Calculations on cleavage through a sheet of Bi on Mo sites in the (100) plane of Mo (space group Im-3m) (2.52 Bi per nm² or 1 per 4 primitive cells of the plane, neutral cell, cut between atomic planes 1.58 Å apart, with Bi on the relaxed surface after cleaving) with r2SCAN (remark: r2SCAN probably overstates the clean faces' magnetism) yield a partial charge on bismuth from Bader analysis of -0.30 e, a d_min(Bi-Mo) of 3.037 Å and a height h_Bi above the highest host surface atom of 0.67 Å.

Calculations on a silicon substitutional complexed with a bismuth substitutional (Si_Ge–Bi_Ge) in germanium (at the measured lattice, charge +1, atom: Bi with 1 Si at 2.64 Å and 3 Ge at 2.69 Å, part of the defect) with r2SCAN yield a Bi Bader charge q (ground state) of -0.02 e.